Calculated properties

At the transition-state theory on r²SCAN+rVV10 level, (cyclopentadienyl)tris(dimethylamido)hafnium adsorbed on chlorinated m-HfO2(-111) (2.3 terminal Cl/nm², 6.9 bridging Cl/nm²) (1.31 nm² cell) (remark: not checked against measurements; includes the strain of a crowded layer) shows an Arrhenius E_des for intact molecular desorption at 250 °C of 0.63 eV, a log10 of the prefactor of molecular desorption in s⁻¹ at 250 °C of 18.9, a log10 of the first-order rate constant for molecular desorption in s⁻¹ at 150 °C of 11.4 and a log10 of the first-order rate constant for molecular desorption in s⁻¹ at 250 °C of 12.9.
According to transition-state theory on r²SCAN+rVV10, the reaction N-H* + MoF6 → N-MoF5* + HF on TiN(111) slab with NH groups filling all the positions that would continue the N sublattice (0.93 nm² cell, gas at 10 Pa) (remark: this method missed its lab check on sticking probabilities) has a log10 of the reverse rate constant in s⁻¹ at 250 °C of -2.2 and a log10 of the probability of reaction per gas-surface collision at 250 °C of -0.3.
According to optB88-vdW//r²SCAN+rVV10, the reaction O-H* + MoO2Cl2 → O-MoO2Cl* + HCl at a full inhibitor layer of pinacolborane (bound by HBpin + H* → BC6H12O2* + H2; 2.7 per nm²), less one molecule per cell, on a-Al2O3 (7.2 OH/nm²) (1.11 nm² cell) (remark: not checked against measurements; one patch of a glass that a learned potential made; the slab has a lower form) has a transition-state level, with the zero of energy at the separated reactants of -0.56 eV and an activation barrier from the adsorbed state of 0.84 eV.
According to rev-vdW-DF2//r²SCAN+rVV10, the reaction [C4H9S]* + Hf(OiPr)4 → OiPr* + [C4H9S]Hf(OiPr)3 (Hf(OiPr)4 = tetraisopropoxohafnium) at a full inhibitor layer of butanethiol (bound by BuSH → C4H9S* + ½ H2; 6.1 per nm²), less one molecule per cell, on clean W(110) (1.48 nm² cell) (remark: not checked against measurements; from a constrained structure, not a true saddle; the reference layer relaxed to a lower form) has a transition-state level, with the zero of energy at the separated reactants of 6.42 eV and an activation barrier from the adsorbed state of 7.06 eV.
At the transition-state theory on ωB97M-V//r²SCAN+rVV10 level, the reaction O-H* + Ru(EtCp)2 → O-Ru(EtCp)* + EtCpH (Ru(EtCp)2 = bis(ethylcyclopentadienyl)ruthenium) at a full inhibitor layer of acetylacetone (enol) (bound by Hacac → C5H7O2* + H*; 0.7 per nm²) on a-SiO2 (4.1 OH/nm²) (1.45 nm² cell, gas at 10 Pa) (remark: not checked against measurements; one patch of a glass that a learned potential made; the slab has a lower form; with estimated vibrations) shows a log10(r_net / s⁻¹) per site at 250 °C, competing reactions neglected of -15.2 and a log10(r_net / s⁻¹) per site at 350 °C, competing reactions neglected of -13.2.
At the transition-state theory on optB88-vdW//r²SCAN+rVV10 level, the reaction O-[C3H9Si]* + Hf(NMe2)4 → O-Hf(NMe2)3* + [C3H9Si]NMe2 (Hf(NMe2)4 = tetrakis(dimethylamido)hafnium) at a full inhibitor layer of (dimethylamino)trimethylsilane (bound by SiMe3(NMe2) + H* → SiC3H9* + C2H7N; 2.5 per nm²) on amorphous Si2N2O functionalized with NH2 at 1.7/nm², OH at 3.4/nm² and NH at 3.4/nm² (1.18 nm² cell, gas at 10 Pa) (remark: not checked against measurements; an unconfirmed saddle; its edge-sharing tetrahedra may be unusually reactive; one patch of a glass that a learned potential made; the slab has a lower form; with estimated vibrations) shows a log10 of the forward rate constant from the adsorbed state (s⁻¹) at 250 °C of -20.1.
According to transition-state theory on HSE06-D3(BJ)//r²SCAN+rVV10, the reaction Ru(tmm)(CO)3 → C7H5O3Ru* + H* (by C-H scission, and then H2O leaves to the gas; Ru(tmm)(CO)3 = tricarbonyl(trimethylenemethane)ruthenium) at a full inhibitor layer of ethanol (bound by EtOH + OH* → C2H5O* + H2O; 5.7 per nm²), less one molecule per cell, on wurtzite CoO(0001) with 5.7 bridging OH per nm² (a model of cobalt's native oxide) (1.40 nm² cell, gas at 10 Pa) (remark: not checked against measurements; from a constrained structure, not a true saddle; the inhibitors move aside, over an unknown barrier; with estimated vibrations) has an Arrhenius activation energy of the surface reaction starting from the adsorbed state at 250 °C of 2.33 eV, a log10 of the forward rate constant from the adsorbed state (s⁻¹) at 250 °C of -9.5 and a log10 of the probability of reaction per gas-surface collision at 250 °C of -24.2.
According to transition-state theory on optB88-vdW//r²SCAN+rVV10, the reaction [C6H5N]H* + Al(iBu)3 → [C6H5N]Al(iBu)2* + isobutane (Al(iBu)3 = triisobutylaluminium) at a full inhibitor layer of aniline (bound by aniline → C6H6N* + ½ H2; 5.4 per nm²), less one molecule per cell, on clean Cu(111) (1.48 nm² cell, gas at 10 Pa) (remark: not checked against measurements; a lower path may exist; from a constrained structure, not a true saddle; the final products' energy is unknown; with estimated vibrations) has a log10(r_net / s⁻¹) per site at 150 °C, competing reactions neglected of -33.0, a log10(r_net / s⁻¹) per site at 250 °C, competing reactions neglected of -27.2 and a log10(r_net / s⁻¹) per site at 350 °C, competing reactions neglected of -23.2.
According to r²SCAN+rVV10, H2 adsorbed on Cu2O(100) (5.6 bridging OH/nm², a model of copper's native oxide) after O-H* + MoOCl4 → O-MoOCl3* + HCl, with its product in place (1.43 nm² cell) (remark: not checked against measurements; the precursor's own reaction is doubtful) has a molecular E_ads, negative for exothermic adsorption of -0.10 eV.
According to transition-state theory on r²SCAN+rVV10, the reaction [C4H9S]* + SiH(NMe2)3 → NMe2* + [C4H9S]SiH(NMe2)2 (SiH(NMe2)3 = tris(dimethylamino)silane) at a full inhibitor layer of butanethiol (bound by BuSH → C4H9S* + ½ H2; 5.7 per nm²) on bare Ru(0001) (1.57 nm² cell, gas at 10 Pa) (remark: not checked against measurements; from a constrained structure, not a true saddle; the final products' energy is unknown; with estimated vibrations) has a log10(r_net / s⁻¹) per site at 150 °C, competing reactions neglected of -73.5, a log10(r_net / s⁻¹) per site at 250 °C, competing reactions neglected of -60.2 and a log10(r_net / s⁻¹) per site at 350 °C, competing reactions neglected of -51.2.
At the transition-state theory on r²SCAN+rVV10 level, the reaction MoO2Br2 → MoO2Br* + Br* at a full inhibitor layer of butanethiol (bound by BuSH → C4H9S* + ½ H2; 5.9 per nm²) on clean Mo(110) (1.54 nm² cell, gas at 10 Pa) (remark: not checked against measurements; from a constrained structure, not a true saddle; other bonds change too; the inhibitors move aside, over an unknown barrier; the top may be a constrained point on the way into the layer; with estimated vibrations) shows a log10 of the reverse rate constant in s⁻¹ at 400 °C of -13.5.